O-site Cl in ferroelectric LiNbO3 (R3c) was studied in DFT-HSE06, where its shortest Cl–Li bond length, q = +1 equals 2.20 Å, its displacement of Cl from the lattice site in charge state +1 equals 0.33 Å, its shortest Cl–Li bond length, q = 0 equals 2.20 Å and its displacement of Cl from the lattice site in charge state 0 equals 0.34 Å.